DFT results

orthorhombic Na<sub>3</sub>Y(CO<sub>3</sub>)<sub>3</sub> in Ama2 | r²SCAN+rVV10 | net magnetization 0.00 μ_B/atom
tetragonal WSi in P4/nmm | r²SCAN | net magnetization 0.00 μ_B/atom
rocksalt ScAs | PBEsol | net magnetization 0.00 μ_B/atom
tetragonal Ta<sub>2</sub>Co in I4/mcm | r²SCAN | net magnetization 0.00 μ_B/atom
Al32Si15CTe16 in P-4 | HSEsol | net magnetization 0.00 μ_B/atom
CeRu2B2 in Fddd, orthorhombic | r²SCAN | net magnetization 0.00 μ_B/atom
rhombohedral PrFe<sub>3</sub>(BO<sub>3</sub>)<sub>4</sub> in R32 | r²SCAN+U (remark: 4f moments left out) | net magnetization 0.00 μ_B/atom
tetragonal Cs<sub>2</sub>BaCl<sub>4</sub> in I-42d | r²SCAN+rVV10 | net magnetization 0.00 μ_B/atom
hexagonal Co<sub>2</sub>Ge | r²SCAN | net magnetization 0.00 μ_B/atom
tetragonal Pd<sub>2</sub>Ag in I4/mmm | r²SCAN | net magnetization 0.00 μ_B/atom
rhombohedral Pb<sub>3</sub>Sb<sub>2</sub>Te<sub>2</sub>S<sub>4</sub> in R-3m | r²SCAN+rVV10 | net magnetization 0.00 μ_B/atom
Mg8Hg3RuS12 in P1 | r²SCAN | net magnetization 0.00 μ_B/atom